First-principles data

- cubic HfZnF6 (space group Fm-3m), -3.6% isotropic strain within the (110) plane: PET-OMat-S (machine-learned potential) volume 16.1 Å³/atom
- cubic Zn3Zr (space group Fm-3m): GGA-PBE volume 16.5 Å³/atom
- rhombohedral InCuI4 (space group R-3m), +3% isotropic strain within the (0001) plane: vdW-DF-C09 calculated band gap 0.00 eV
- monoclinic PtZrS4 (space group P2/m), ε = +3% along [001], all other strain components zero: PBE0@PBE calculated smallest direct gap 2.290 eV
- monoclinic Pt3TaS2Se6 (space group Pm), under biaxial strain of +2% in the (010) plane, other dimensions fixed: PBE+D3(BJ) density of states within about 0.4 eV of the Fermi level 0.246 states/eV per atom, energy relative to the unstrained cell 5.974 meV/atom, mean in-plane stress, positive in tension 2.246 GPa
- TiVSi4 (space group P2/c), +2% uniaxial strain along [100], other dimensions held: r²SCAN density of states within about 0.4 eV of the Fermi level 0.372 states/eV per atom, energy relative to the unstrained cell 4.750 meV/atom, uniaxial stress, positive in tension 5.674 GPa
- tetragonal Ni4Nb (space group I4/m): r²SCAN density of states within about 0.2 eV of the Fermi level 1.039 states/eV per atom
- rhombohedral GeGa2Te4 (space group R3m): rVV10 volume 28.5 Å³/atom
- cubic TiZrSn2O6 (space group Fm-3m): MACE-MPA-0 (machine-learned potential) (remark: without LO-TO splitting) top optical phonon 790 cm-1
- Fe2Co2Pd (space group I4mm), +2.25% biaxial strain in the (100) plane, other dimensions held: DFT-LDA density of states within about 0.2 eV of the Fermi level 0.805 states/eV per atom, spin polarisation near the Fermi level -43.47 %, largest spin moment on one atom 2.695 μB, energy relative to the unstrained cell 16.90 meV/atom, mean in-plane stress, positive in tension 10.29 GPa
- 8H-SiC (space group P6_3mc), +1.6% isotropic strain within the (0001) plane: GGA-PBE mean electron mass 0.39 m_e; vs experiment: unstrained SiC (phase not stated): electron mass 0.6 m_e
- rhombohedral Sr2NCl (space group R-3m), under biaxial strain of +2% in the (0001) plane, other dimensions fixed: GGA-PBEsol static permittivity 16.8